{"compound": "PbSe3", "space_group": "P21/m", "method": "r2SCAN+rVV10", "volume [Å³/atom]": 29.5}
{"compound": "La5Bi4Se(010) surface", "space_group": "Immm", "method": "r²SCAN", "work function [eV]": 3.29}